r2SCAN+rVV10 shifted to the HSE06 gap run on LiTlOsCl₆ (P3̄1c, trigonal) finished: calculated absorption onset energy minus bandgap = 0.02 eV, direct absorption edge (α = 10 μm⁻¹) = 1.61 eV, absorption coefficient at 589 nm from direct transitions = 12 per μm, theoretical maximum power conversion efficiency of a 0.5 μm thick solar cell from direct absorption = 21.8 %